| Formula | Case | Functional | Remark | Charge state of lowest formation energy with E_F at the silicon valence band edge [e] | Equilibrium defect charge for the Fermi level at E_C of Si [e] |
|---|---|---|---|---|---|
| SiO2/Si(111) (model 2) | Si dangling bond (backed by three Si, a centre of the Pb family) near the interface, z = 1.1 Å into Si, with z = 0 at interface 2 | r2SCAN | one site in one model; shallow levels aren't counted | 0.00 | -1 |
| an N dangling bond (backed by two Si) near the interface of Si3N4 on Si(111) | 0.8 Å into the amorphous Si3N4 from interface 1 | HISS | one site in one model; shallow levels aren't counted | 0.00 | -1 |